formula, system, functional, remark, maximum Gibbs energy rise from the reactants or any minimum to a later transition state at 25 °C [kJ/mol], log10 of the Eyring rate constant per bond (s⁻¹) at 25 °C and 1 M etchant
aqueous-phase attack of the H2PO4⁻ ion that cleaves the Si–N bond of Si(OH)3-NHSi(OH)3 (a cluster representing silicon nitride), "3 further explicit waters, etchant at 1 mol/L, associative path", LC-ωPBE-D3(BJ)/SMD//B3LYP-D4, this method missed its lab check; ωB97M-V's Si-N barriers are far below those from measured etch rates, 56.7, 2.9
the aqueous cleavage of the Si-O bond of SiF3-OZr(OH)3 (a cluster model of a silicate of Zr) by OH⁻, "3 further explicit waters, etchant at 1 mol/L, associative path", LC-ωPBE-D3(BJ)/SMD//B3LYP-D4, "this method missed its lab check; the metal has fewer neighbors than in many solids, so may react far more easily than its film; the metal may hold too few waters; forms with a further bridge, which can be much lower, were left out", 45.1, 4.9